Calculated properties

When AlSi2P [R3m] (temperature: 300, grain: 20) is calculated with Boltzmann equation in r²SCAN+rVV10, the mean lattice thermal conductivity at 300 K by the Boltzmann equation in r2SCAN is 89.63 W/(m K), the lattice thermal conductivity in its worst direction at 300 K by the Boltzmann equation in r2SCAN is 79.01 W/(m K), the ratio of the best direction's lattice thermal conductivity to the worst's at 300 K by the Boltzmann equation in r2SCAN is 1.20, the mean width of the phonons, as a share of their frequency, at 300 K by the Boltzmann equation in r2SCAN is 0.32 %, the share of the lattice thermal conductivity that is tunnelling between modes at 300 K by the Boltzmann equation in r2SCAN is 0.55 % and the mean lattice thermal conductivity in r2SCAN with dispersion forces at 300 K in grains of 20 nm is 12.59 W/(m K).
When AuO<sub>2</sub>Sc [#166] (temperature: 300) is calculated with Boltzmann equation in r²SCAN, the mean lattice thermal conductivity at 300 K by the Boltzmann equation in r2SCAN is 17.83 W/(m K), the lattice thermal conductivity in its worst direction at 300 K by the Boltzmann equation in r2SCAN is 15.53 W/(m K), the ratio of the best direction's lattice thermal conductivity to the worst's at 300 K by the Boltzmann equation in r2SCAN is 1.44, the mean width of the phonons, as a share of their frequency, at 300 K by the Boltzmann equation in r2SCAN is 1.61 % and the share of the lattice thermal conductivity that is tunnelling between modes at 300 K by the Boltzmann equation in r2SCAN is 0.81 %.